DFT results

compound	space group	method	mean interband ε″ (800–2500 nm)
Zn2Cu2Ca3Si4	Immm	DFT-r2SCAN	17